First-principles data

formula & symmetry & case & functional & lattice parameter a [angstrom] & mean dopant-site bond length (CN = 12) [angstrom] & change in average atomic volume [%] \\
\hline
L12 NbRu$_3$ & No. 221 & Al dopant on a Nb site (Al$_{Nb}$), site fraction 1/8 & DFT (r2SCAN) & 3.863 & 2.693 & -0.635 \\